1. Hf2V3Ag [R-3m]: DFT (PBEsol) elastic constant C33 295.0 GPa, elastic constant C44 78.39 GPa, Drude plasma energy (mean over directions) 3.507 eV, Drude plasma energy (in the basal plane) 3.662 eV, Drude plasma energy (along c) 3.174 eV, resistivity times mean free path, ρλ (mean over directions) 11.30 10⁻¹⁶ Ω m²